Computed values

When monoclinic RbAg2TlSe2 (C2/m) is calculated with mBEEF (remark: doubtful: it includes the strain energy of another functional's geometry), the configurational energy relative to the ordered P-3m1 structure containing 25% unlike pairs is 6.802 meV atom⁻¹.